Calculations on Fe3Pt2Pd in P4/mmm, tetragonal with DFT-HSE06 (remark: doubtful: it includes the strain energy of another functional's geometry) yield an E_f of -0.44 eV/atom.
Calculations on Ag5Te2Se in C2/c, monoclinic with DFT-PBEsol yield an E_f of 0.04 eV/atom.
With PET-OMat-S (machine-learned potential), we obtain for In4GeS3 in Pmmn, orthorhombic (remark: doubtful: it relaxed to a cell whose proportions differ from the given one's by over 8%) an E_f of -0.32 eV/atom.
With MACE-MPA-0+D3(BJ) (machine-learned potential), we obtain for tungsten sulfoselenide in Cm, monoclinic an E_f of -0.76 eV/atom.
With DFT-PBEsol, we obtain for La2MnNiO6 in P2_1/c, monoclinic an E_f of -2.54 eV/atom.
With PET-OMat-S (machine-learned potential), we obtain for Sn3Ge3Si5C in Cm an E_f of 0.26 eV/atom.
Calculations on Sn2Si3 in I-4m2, tetragonal with PET-OMat-S (machine-learned potential) yield an E_f of 0.15 eV/atom.
With optB88-vdW, we obtain for TiSe2 in R-3m an E_f of -1.21 eV/atom.
Calculations on hafnium lead carbide MAX phase with DFT-r2SCAN yield an E_f of -0.76 eV/atom.
With TM, we obtain for CaBiTeSeBr in C2/m (remark: doubtful: it includes the strain energy of another functional's geometry) an E_f of -1.17 eV/atom.
With SevenNet-l3i5+D3(BJ) (machine-learned potential), we obtain for Mg2Zn2CdSe4Te in Cm, monoclinic an E_f of -0.76 eV/atom.
With DFT-HSE06, we obtain for SrPtCuGa2 in P4/nmm, tetragonal (remark: doubtful: it includes the strain energy of another functional's geometry) an E_f of -0.65 eV/atom.